Q: What does r²SCAN+rVV10 on rescaled PBEsol geometries give for the step along [0001] on the (10-10) surface of Co (space group P63/mmc) (unreconstructed, terrace ending in a close pair of planes, one layer high, from the vicinal (4-1-30) surface with terraces 8.6 Å wide, second lowest-energy edge termination in PBEsol, whose least coordinated atom is Co with 5 neighbours) (remark: such dipoles came out smaller than the few measured ones)?
A: The step dipole moment per repeat unit (positive when it reduces the work function) is 0.342 D.

Task: estimate the LDA on rescaled PBEsol geometries result for the step along [01-1] (that of faces tilted towards (111)) on the (211) surface of W (tungsten) (space group Im3̄m) (vicinal model: unreconstructed (533), single-height steps, terrace width = 14.6 Å) (remark: rough, as it depends on the slab's thickness; such dipoles came out smaller than the few measured ones).
Answer: step dipole moment per repeat unit (positive when it reduces the work function) 0.160 D